DFT-LDA run on In2Te2S3 (No. 12) (remark: doubtful: it includes the strain energy of another functional's geometry) finished: E_mix (ref. In2Te5 and In2S5, both C2/m) = -26.80 meV per atom